{"compound": "α-Al2O3", "space_group": "R-3c", "system": "Ga on Al's site next to a vacancy of O, charge +1, spin 1/2, about C1 symmetry, nucleus: O with 3 Al at 1.86 to 1.97 Å and 1 Ga at 1.90 Å, 1.9 Å from the atom with the most spin", "method": "DD-PBE0 on HSE06 geometries", "remark": "this charge is never the stable one", "¹⁷O Fermi contact term [MHz]": -20.7, "A_dip(¹⁷O) (A∥ = A_iso + 2A_dip) [MHz]": -5.93, "net spin within the atom's Voronoi cell [electrons]": 0.035}